{"compound": "single O atom inserted into amorphous W39Si23N38", "system": "mean across supercells", "method": "r2SCAN", "remark": "not checked against measurements; a most stable site has a host atom moved to another place, and a lower one may have been missed; a site's energy may be too low, if the glass itself settled; a cell of the glass isn't fully settled; the settled glass's own saddles weren't calculated, which makes the barrier unsure; a lower path may have been missed; a learned potential made the glass", "ΔE_ZPE for the activation energy of diffusion [eV]": -0.03}